trigonal cobalt aluminum germanide (Co2AlGe2) (P-3m1), (0001) in-plane biaxial strain of -2% by HSE06 => mean density of states in a window of roughly ±0.2 eV centred on E_F 0.236 states/eV per atom, E_strain 8.225 meV atom⁻¹, average in-plane stress (tensile positive) -5.401 GPa
Hf3VC4 (Pmmm), on the lattice of Hf3TaC4 by HSE06 => mean density of states in a window of roughly ±0.2 eV centred on E_F 0.234 states/eV per atom
monoclinic ordered BaRhSi1.5Ge1.5 (C2) by rSCAN => mean density of states in a window of roughly ±0.2 eV centred on E_F 0.398 states/eV per atom
tetragonal titanium tin oxide (TiSnO4) (I-4m2) by r2SCAN => a-axis lattice constant 3.853 Å, unit-cell edge length c 10.20 Å, volumetric mass density 5.059 g/cm3, mean nearest-neighbour (NN) spacing 1.986 Å
SrMg2TeO6 (R-3) by MACE-MPA-0+D3(BJ) (machine-learned potential) => C44 64.91 GPa, Voigt-Reuss-Hill Poisson ratio ν_VRH 0.271, polycrystalline longitudinal elastic wave velocity v_l 6.967 km/s, speed of sound (shear waves, polycrystal) 3.906 km/s, Debye temperature from elastic constants 554.3 K
BaPdInSn2 (I4mm) by SevenNet-l3i5 (machine-learned potential) => min. optical phonon freq. at Γ (imag. as negative) 48.82 cm⁻¹
In5P2As3 (I-4m2) by PBEsol => cell volume per atom 27.0 A^3/atom
HfPt2Se5Te (P3m1), -2.4% biaxial strain in the (0001) plane, other dimensions held by HSE06+D3(BJ) => theoretical minimum direct band gap 1.248 eV
Na2TeSOF4 (Cm) by r2SCAN => average distance from the Na site to its first coordination shell 2.851 Å
rutile germanium dioxide, (110) in-plane biaxial strain of -1% by LDA => E_strain 3.912 meV atom⁻¹, average in-plane stress (tensile positive) -6.811 GPa
tetragonal lanthanum scandium phosphide (LaScP2) (P4/mmm) by WC => mean density of states in a window of roughly ±0.2 eV centred on E_F 0.140 states/eV per atom
orthorhombic ordered InAs0.4Sb0.6 (Imm2), (001) in-plane biaxial strain of -3% by HSE06 => cell volume per atom 31.3 A^3/atom
tetragonal Al3PSb2 (I-4m2), (001) in-plane biaxial strain of -1.5% by r2SCAN => cell volume per atom 25.8 A^3/atom
tetragonal zinc hafnium antimonide (ZnHfSb) (P4/nmm) by r2SCAN+SOC => mean density of states in a window of roughly ±0.2 eV centred on E_F 0.379 states/eV per atom
orthorhombic SrAu2Zn2 intermetallic (Fmmm) by HSEsol => mean density of states in a window of roughly ±0.4 eV centred on E_F 0.361 states/eV per atom
rhombohedral In2Al5As4P3 (R3m) by r2SCAN+D4 => direction-averaged optical dielectric constant 8.496, isotropically averaged refractive index n(λ → ∞) 2.915
La5YAu4Hg2 (I4mm) by HSE06 => ΔE_f -0.73 eV atom⁻¹
tetragonal cobalt aluminum silicide (Co5Al4Si) (P4/mmm) by HSE06 => magnetic moment per atom 0.25 μ_B/atom
rhombohedral ordered SnS0.25Te0.75 (R-3m), +1% [11-20] uniaxial strain by r2SCAN0+SOC => cell volume per atom 30.2 A^3/atom
monoclinic Nb2Mo4IrPt intermetallic (Pm) by PBEsol => cell volume per atom 15.7 A^3/atom
trigonal scandium copper indium oxide (ScCu3In2O6) (P-3m1) by r2SCAN => ΔE_f -1.75 eV atom⁻¹
trigonal ordered Hg0.375Zn0.625S0.625Se0.375 (P3m1) by Stillinger-Weber (force field) => Voigt–Reuss–Hill shear modulus 26.63 GPa, Young's modulus (Voigt–Reuss–Hill average) 71.51 GPa, C11 108.9 GPa, C12 56.95 GPa, C13 56.42 GPa, C33 125.5 GPa
rhombohedral tin zirconium selenide (Sn2ZrSe6) (R-3), -3.6% biaxial (0001) strain at constant perpendicular cell length by rVV10 => min. optical phonon freq. at Γ (imag. as negative) -36.26 cm⁻¹
monoclinic strontium magnesium sulfide (Sr5MgS6) (C2/m), with the lattice vectors of Ca5MgS6 by r2SCAN => mean nearest-neighbour (NN) spacing 2.719 Å, mean distance between the strontium site and the 6 closest atoms 2.847 Å
ZnSnP2 (P-4m2), +1.6% biaxial strain in the (001) plane, other dimensions held by r2SCAN => theoretical VBM–CBM gap 0.79 eV [measured: ZnSnP2 (chalcopyrite, I-42d): band gap = 1.45 eV (300 K, direct, undoped)]
tetragonal ordered Ba5In0.5Ga0.5 (I4/mmm) by PBEsol => polycrystalline longitudinal elastic wave velocity v_l 2.180 km/s, speed of sound (shear waves, polycrystal) 1.309 km/s, Debye temperature from elastic constants 117.1 K
tetragonal Sc6CoNi3Zn2 intermetallic (I4mm), (001) in-plane biaxial strain of -0.8% by r2SCAN => cell volume per atom 16.2 A^3/atom
cinnabar (mercury sulfide) by PBEsol => Voigt–Reuss–Hill shear modulus 14.10 GPa, Young's modulus (Voigt–Reuss–Hill average) 35.01 GPa, C11 38.04 GPa, C12 8.68 GPa, C13 15.83 GPa, C33 51.35 GPa [measured: C11 = 35 GPa (α (cinnabar)), C12 = 7.02 GPa (cinnabar, single crystal), C13 = 8.66 GPa (α (cinnabar), single crystal, constant electric field), C33 = 48.6 GPa (α, 300 K)]
tetragonal strontium yttrium oxide (Sr3Y2O6) (I4/mmm) by rVV10 => conduction-band effective mass 0.38 m0
tetragonal BaGa2SiN4 (I-42m) by PBEsol => bulk modulus K 145 GPa
orthorhombic hafnium tantalum vanadium carbide (HfTaV2C4) (Cmmm) by r2SCAN => volumetric mass density 10.09 g/cm3, mean nearest-neighbour (NN) spacing 2.170 Å, a-axis lattice constant 6.205 Å, lattice constant b 8.722 Å, unit-cell edge length c 3.099 Å, mean distance between the vanadium site and the 6 closest atoms 2.189 Å
monoclinic rubidium strontium cadmium sulfide (Rb2SrCd2S4) (C2/m) by PBEsol => conduction-band effective mass 0.26 m0